First-principles data

* trigonal Al2TaTi3 [#164]: r2SCAN mean Bader charge (Ti) 0.90 e, mean Bader charge (Ta) -0.79 e, mean Bader charge (Al) -0.95 e
* Mg2Pd3Ag3 [Pmmm]: r2SCAN volume 16.1 Å³/atom
* trigonal ReCrLaO6 [#163]: HSE06 calculated least direct gap 1.48 eV
* monoclinic V2TiO6 [#8]: r2SCAN+U shear modulus 79.2 GPa, Young's modulus 202 GPa, Poisson ratio 0.28, density 4.15 g/cm³, hydrostatic bulk modulus 138 GPa, universal anisotropy index 0.83
* NpSn2S4 [Cmmm]: r2SCAN+rVV10 field gradient Vzz (Sn) 1.03 ×10²¹ V/m², field gradient's asymmetry (Sn) 0.23
* SrIrPdAl2 [P4/nmm]: r2SCAN bulk modulus 104 GPa
* trigonal RuGaAcO6 [#163]: r2SCAN energy of formation -2.05 eV/atom
* orthorhombic EuV2O9I [#57]: r2SCAN energy above hull 8 meV/atom, cohesive energy 5.05 eV/atom, density 4.86 g/cm³, formation energy with spin-orbit coupling -2.105 eV/atom
* tetragonal Ga2PtIr [#123]: r2SCAN absorption of a small sphere in water (400 to 700 nm) 17 μm²/μm³, absorption of a small sphere in water (700 to 1350 nm) 6.0 μm²/μm³
* monoclinic IrPuCsO6 [#12]: r2SCAN+U nearest neighbours (Ir–O) 1.89 Å, nearest neighbours (Pu–O) 1.91 Å, nearest neighbours (Cs–O) 3.24 Å
* monoclinic Ca4Mg[B4O6(OH)6](CO3)2 [#12]: r2SCAN+rVV10 shifted to the HSE06 gap refractive index at long wavelengths 1.64, electronic permittivity 2.68, refractive index at 589 nm 1.65, birefringence at long wavelengths 0.068, birefringence at 589 nm 0.072, Abbe number 75
* tetragonal Bi2Sc2Rb2S [#139]: r2SCAN+rVV10 electrons per atom (filled shells, Bi 6p) 4.2, band centre from the Fermi level (filled shells, Bi 6p) -1.61 eV, electrons per atom (filled shells, S 3p) 4.8, band centre from the Fermi level (filled shells, S 3p) -4.68 eV
* monoclinic Ni3TaMg2Sb3 [#9]: r2SCAN mean electron mass 0.91 m_e
* MgAu2Zn [Fm-3m]: r2SCAN calculated band gap with spin-orbit coupling 0.00 eV
* monoclinic CH8GaN [#15]: r2SCAN+rVV10 electron mass (at 17° from the normal to the bc plane) 0.75 m_e, electron mass (along b) 1.1 m_e, electron mass (at 17° from c) 1.2 m_e
* tetragonal AgPt4Ba2Ge3 [#115]: r2SCAN volume 21.3 Å³/atom